Formula	System	Theory	Remark	Position of the 0/-1 charge transition level relative to the valence-band maximum of 4H-SiC [eV]
C dangling bond (backed by three Si, a C adatom over a second-layer C) near the interface of SiO2 on the polar faces of 4H-SiC (model 2)	0.4 Å into the amorphous SiO2 from interface 1, the Si face, (0001), of 4H-SiC against SiO2	TASK	one site in one model; one charge is only metastable; the same calculation in HSE06 missed its lab check	3.04